DFT results

Compound  Case  Theory  Remark  Ea(from adsorbed state, 250 °C) in the Arrhenius rate law [eV]  log k (base 10, k in s⁻¹) for the surface reaction from the adsorbed state at 250 °C  Decadic logarithm of the reverse reaction rate constant, k in s⁻¹, at 250 °C  Base-10 logarithm of the reactive sticking coefficient, 250 °C
methylated amorphous SiO2 as a model for SiOCH, with 2.8 Si–CH3 nm⁻² and 1.4 OH nm⁻²  reaction Ru(tmm)(CO)3 → Ru(tmm)(CO)2* + CO (Ru(tmm)(CO)3 = tricarbonyl(trimethylenemethane)ruthenium) at a full inhibitor layer of HCOOH (bound by HCOOH + OH* → CHO2* + H2O; 1.4 per nm²), 1.45 nm² surface unit cell, gas-phase pressure of 10 Pa  transition-state theory on HSE06-D3(BJ)//r2SCAN+rVV10  not checked against measurements; an unconfirmed saddle; one patch of a glass that a learned potential made; the slab may have a lower form; with estimated vibrations  1.77  -3.9  8.9  -17.1